{"formula": "Pt6Zn8Al", "sg": "R-3, rhombohedral", "case": "(0001) face, 10.3 Å slab", "xc": "LDA", "density of states within about 0.2 eV of the Fermi level [states/eV per atom]": 0.382}
{"formula": "Mg4In3Ga2", "sg": "C2/m, monoclinic", "case": "(110) face, 8.0 Å slab", "xc": "vdW-DF-C09", "remark": "doubtful: the cells may differ in a second way, such as a distortion that only some of them made, so their differences needn't come from the stated change", "density of states within about 0.2 eV of the Fermi level [states/eV per atom]": 0.357}
{"formula": "Ta4Ru", "sg": "I4/m, tetragonal", "case": "(100) face, 10.8 Å slab", "xc": "HSE06", "density of states within about 0.2 eV of the Fermi level [states/eV per atom]": 0.466}
{"formula": "CuAl5", "sg": "Pmmm", "case": "(110) surface, 4.5 Å film", "xc": "HSE06", "remark": "doubtful", "density of states within about 0.2 eV of the Fermi level [states/eV per atom]": 0.350}
{"formula": "SnSb3", "sg": "R-3m, rhombohedral", "xc": "r²SCAN-L", "density of states within about 0.2 eV of the Fermi level [states/eV per atom]": 0.296}
{"formula": "TaW4Mo4", "sg": "I4/mmm", "case": "(100) surface, 4.7 Å film", "xc": "HSE06", "density of states within about 0.2 eV of the Fermi level [states/eV per atom]": 1.320}
{"formula": "La2FeCoCGe2", "sg": "Cm, monoclinic", "case": "(010) face, 4.0 Å slab", "xc": "TM", "density of states within about 0.2 eV of the Fermi level [states/eV per atom]": 0.637, "spin polarisation near the Fermi level [%]": 9.84, "largest spin moment on one atom [μB]": 1.274}
{"formula": "perovskite CaNbO3", "case": "(001) face, 5.5 Å slab", "xc": "BLYP", "density of states within about 0.2 eV of the Fermi level [states/eV per atom]": 0.404}
{"formula": "CoNi3", "sg": "P4/mmm, tetragonal", "case": "(110) face, 6.9 Å slab", "xc": "optPBE-vdW", "density of states within about 0.2 eV of the Fermi level [states/eV per atom]": 1.437, "spin polarisation near the Fermi level [%]": -74.65, "largest spin moment on one atom [μB]": 1.844}
{"formula": "SrRhSn", "sg": "P4/nmm, tetragonal", "case": "(100) face, 6.7 Å slab", "xc": "r2SCAN", "density of states within about 0.2 eV of the Fermi level [states/eV per atom]": 0.553}
{"formula": "Rh3Ni", "sg": "Pm-3m, cubic", "case": "(111) face, 4.3 Å slab", "xc": "PBEsol", "remark": "doubtful", "density of states within about 0.2 eV of the Fermi level [states/eV per atom]": 1.795}
{"formula": "Zr3Sn", "sg": "Cmcm, orthorhombic", "xc": "HSE06", "density of states within about 0.2 eV of the Fermi level [states/eV per atom]": 0.563}
{"formula": "Zr2ZnIn", "sg": "P4/mmm, tetragonal", "case": "(110) face, 8.6 Å slab", "xc": "MS-PBEl", "density of states within about 0.2 eV of the Fermi level [states/eV per atom]": 0.977}
{"formula": "TiAgIn", "sg": "C2/m", "case": "(001) surface, 9.6 Å film", "xc": "BEEF-vdW", "remark": "doubtful: a label or description may not fit the structure that was computed", "density of states within about 0.2 eV of the Fermi level [states/eV per atom]": 0.702, "spin polarisation near the Fermi level [%]": 8.17, "largest spin moment on one atom [μB]": 1.143}
{"formula": "Pd4Si", "case": "(101)-oriented film, thickness of about 9 Å, with substitution of the outermost Pd by Ag", "xc": "PBEsol", "density of states within about 0.2 eV of the Fermi level [states/eV per atom]": 0.378}
{"formula": "Ba3IrO7", "sg": "P4/mbm, tetragonal", "case": "(100) face, 7.8 Å slab", "xc": "PBEsol", "density of states within about 0.2 eV of the Fermi level [states/eV per atom]": 0.596, "spin polarisation near the Fermi level [%]": 70.87, "largest spin moment on one atom [μB]": 0.361}
{"formula": "ZrCo2P2", "sg": "P-3m1, trigonal", "case": "(11-20) face, 3.6 Å slab", "xc": "HSE06", "density of states within about 0.2 eV of the Fermi level [states/eV per atom]": 0.480}
{"formula": "LaRhP", "sg": "P63/mmc, hexagonal", "case": "(11-20) face, 4.1 Å slab", "xc": "MS1", "density of states within about 0.2 eV of the Fermi level [states/eV per atom]": 1.264}
{"formula": "PdNi4", "case": "(110)-oriented film, ~8 Å thick ({210} of the parent cubic lattice), outermost Ni replaced by Pt", "xc": "HSE06", "density of states within about 0.2 eV of the Fermi level [states/eV per atom]": 0.266, "spin polarisation near the Fermi level [%]": -4.97, "largest spin moment on one atom [μB]": 1.369}
{"formula": "Cu8Sb", "sg": "I4/mmm, tetragonal", "xc": "MS1", "density of states within about 0.2 eV of the Fermi level [states/eV per atom]": 0.338}
{"formula": "ErHCl", "sg": "R-3m, rhombohedral", "case": "2D sheet, 1L", "xc": "rVV10+SOC", "density of states within about 0.2 eV of the Fermi level [states/eV per atom]": 2.473, "largest spin moment on one atom [μB]": 2.416, "largest orbital moment on one atom, in size [μB]": 2.000}
{"formula": "MoNi2Si2", "sg": "P4/mbm, tetragonal", "xc": "LDA", "density of states within about 0.2 eV of the Fermi level [states/eV per atom]": 0.157}
{"formula": "Nb2CuCS2", "sg": "P3m1", "case": "(11-20) surface, 6.6 Å film", "xc": "HSE06", "density of states within about 0.2 eV of the Fermi level [states/eV per atom]": 0.132}
{"formula": "BaZnIn3", "sg": "I4mm", "case": "(100) surface, 4.7 Å film", "xc": "r²SCAN+rVV10", "density of states within about 0.2 eV of the Fermi level [states/eV per atom]": 0.524}
{"formula": "tetragonal FeSi2", "case": "(001) face, 5.1 Å slab", "xc": "r2SCAN", "density of states within about 0.2 eV of the Fermi level [states/eV per atom]": 0.476}
{"formula": "Ti4Pt5Zn", "sg": "P4/mmm, tetragonal", "xc": "HSE06", "density of states within about 0.2 eV of the Fermi level [states/eV per atom]": 0.660}
{"formula": "La3Zn2", "sg": "I4/mmm", "case": "(101) surface, 11.0 Å film", "xc": "HSE06", "density of states within about 0.2 eV of the Fermi level [states/eV per atom]": 0.834}
{"formula": "Ta3W4Cr", "sg": "P4/mmm", "xc": "r2SCAN", "density of states within about 0.2 eV of the Fermi level [states/eV per atom]": 0.486}
{"formula": "MgY2Au", "case": "(110) film, about 8 Å thick, with Hg for the outermost Au", "xc": "r2SCAN", "density of states within about 0.2 eV of the Fermi level [states/eV per atom]": 1.021}
{"formula": "Hf2TaS4Se2", "sg": "C2/m, monoclinic", "case": "2D sheet, N = 4 layers", "xc": "r²SCAN+SOC", "density of states within about 0.2 eV of the Fermi level [states/eV per atom]": 0.335}
{"formula": "Mn2Ga2Sn", "sg": "P-3m1, trigonal", "xc": "optPBE-vdW", "density of states within about 0.2 eV of the Fermi level [states/eV per atom]": 0.618, "spin polarisation near the Fermi level [%]": -23.99, "largest spin moment on one atom [μB]": 2.348}
{"formula": "La4SbSe2S", "sg": "Imma", "case": "(110) surface, 15.2 Å film", "xc": "HISS", "remark": "doubtful", "density of states within about 0.2 eV of the Fermi level [states/eV per atom]": 0.380}